When Al11O15N (#1) is calculated with Boltzmann equation in the hybrid HSE06, the share of the lattice thermal conductivity that is tunnelling between modes at 300 K by the Boltzmann equation in HSE06 is 2.75 %, the ratio of the best direction's lattice thermal conductivity to the worst's at 300 K by the Boltzmann equation in HSE06 is 1.17, the lattice thermal conductivity in its worst direction at 300 K by the Boltzmann equation in HSE06 is 25.62 W/(m K), the mean width of the phonons, as a share of their frequency, at 300 K by the Boltzmann equation in HSE06 is 0.74 % and the mean lattice thermal conductivity in HSE06 at 300 K is 28.05 W/(m K).
When yttrium orthoscandate (YScO3) (#62) is calculated with Boltzmann equation in the hybrid HSE06, the share of the lattice thermal conductivity that is tunnelling between modes at 300 K by the Boltzmann equation in HSE06 is 19.00 %, the ratio of the lattice thermal conductivity in HSE06 at 300 K in the best direction to that in the worst is 1.17, the lattice thermal conductivity in HSE06 at 300 K in the worst direction is 3.04 W/(m K), the mean width of the phonons, as a share of their frequency, in HSE06 at 300 K is 3.8 % and the mean lattice thermal conductivity at 300 K by the Boltzmann equation in HSE06 is 3.26 W/(m K). When YScO3 (cubic sesquioxide, Ia-3) is measured, the thermal conductivity is 4.1 W/(m K) (single crystal, undoped).
When Ag4SiO4 (P42/n) is calculated with Boltzmann equation in the hybrid HSE06, the share of the lattice thermal conductivity that is tunnelling between modes at 300 K by the Boltzmann equation in HSE06 is 19.11 %, the ratio of the best direction's lattice thermal conductivity to the worst's at 300 K by the Boltzmann equation in HSE06 is 1.28, the lattice thermal conductivity in its worst direction at 300 K by the Boltzmann equation in HSE06 is 1.07 W/(m K), the mean width of the phonons, as a share of their frequency, at 300 K by the Boltzmann equation in HSE06 is 4.26 % and the mean lattice thermal conductivity in HSE06 at 300 K is 1.27 W/(m K).
When Tb2Se3 (Pnma) is calculated with Boltzmann equation in the hybrid HSE06, the share of the lattice thermal conductivity that is tunnelling between modes at 300 K by the Boltzmann equation in HSE06 is 9.03 %, the ratio of the lattice thermal conductivity in HSE06 at 300 K in the best direction to that in the worst is 1.55, the lattice thermal conductivity in HSE06 at 300 K in the worst direction is 1.80 W/(m K), the mean width of the phonons, as a share of their frequency, in HSE06 at 300 K is 1.4 % and the mean lattice thermal conductivity at 300 K by the Boltzmann equation in HSE06 is 2.16 W/(m K).